ordered AlSb0.5As0.5 (space group R-3m) by DFT-r2SCAN → mean atomic volume 27.0 Å³ per atom
HgK2GeSe4 (space group I-42m) by MACE-MPA-0+D3(BJ) (machine-learned potential) → E_form -0.75 eV atom⁻¹